Formula	Symmetry	Functional	Result
K1 N4 Re1 Th1	P21/m, #11	r2SCAN + spin-orbit coupling	spin-orbit-induced spin splitting in the valence band 0.00 meV; spin-splitting coefficient α_VB 0.00 eV Å; magnitude of the conduction-band spin splitting 0.00 meV; CB spin-splitting coefficient α 0.00 eV Å
O7 Pb3 Ti2	I4/mmm, #139	r2SCAN + spin-orbit coupling	spin-orbit-induced spin splitting in the valence band 0.00 meV; spin-splitting coefficient α_VB 0.00 eV Å; magnitude of the conduction-band spin splitting 0.00 meV; CB spin-splitting coefficient α 0.00 eV Å
SnIrTe	P21	r2SCAN + spin-orbit coupling	spin-orbit-induced spin splitting in the valence band 240 meV; magnitude of the conduction-band spin splitting 220 meV; CB spin-splitting coefficient α 1.1 eV Å
Cs3 O8 P2 Y1	P21, #4	r2SCAN + spin-orbit coupling	spin-orbit-induced spin splitting in the valence band 1 meV; magnitude of the conduction-band spin splitting 0.00 meV
PtSnF6	C2/m	r2SCAN + spin-orbit coupling	spin-orbit-induced spin splitting in the valence band 0.00 meV; spin-splitting coefficient α_VB 0.00 eV Å; magnitude of the conduction-band spin splitting 0.00 meV; CB spin-splitting coefficient α 0.00 eV Å
Al1 S4 Sc1 Zn1	Imma, #74	r2SCAN + spin-orbit coupling	spin-orbit-induced spin splitting in the valence band 0.00 meV; spin-splitting coefficient α_VB 0.00 eV Å; magnitude of the conduction-band spin splitting 0.00 meV; CB spin-splitting coefficient α 0.00 eV Å
C14H28Li4O20	P-1, #2	r2SCAN + spin-orbit coupling	spin-orbit-induced spin splitting in the valence band 0.00 meV; spin-splitting coefficient α_VB 0.00 eV Å; magnitude of the conduction-band spin splitting 0.00 meV; CB spin-splitting coefficient α 0.00 eV Å
C15H19NO4	P-1, #2	r2SCAN + spin-orbit coupling	spin-orbit-induced spin splitting in the valence band 0.00 meV; spin-splitting coefficient α_VB 0.00 eV Å; magnitude of the conduction-band spin splitting 0.00 meV; CB spin-splitting coefficient α 0.00 eV Å
ZnInBr3	P1	r2SCAN + spin-orbit coupling	spin-orbit-induced spin splitting in the valence band 10 meV; spin-splitting coefficient α_VB 0.18 eV Å; magnitude of the conduction-band spin splitting 73 meV
As4 Cu2 O16 Zn3	P1, #1	r2SCAN + spin-orbit coupling	spin-orbit-induced spin splitting in the valence band 7 meV; magnitude of the conduction-band spin splitting 1 meV
UO2Br2·3H2O	P21/c, #14	r2SCAN + spin-orbit coupling	spin-orbit-induced spin splitting in the valence band 0.00 meV; spin-splitting coefficient α_VB 0.00 eV Å; magnitude of the conduction-band spin splitting 0.00 meV; CB spin-splitting coefficient α 0.00 eV Å
Tl2CdBr4	Pbam	r2SCAN + spin-orbit coupling	spin-orbit-induced spin splitting in the valence band 0.00 meV; spin-splitting coefficient α_VB 0.00 eV Å; magnitude of the conduction-band spin splitting 0.00 meV; CB spin-splitting coefficient α 0.00 eV Å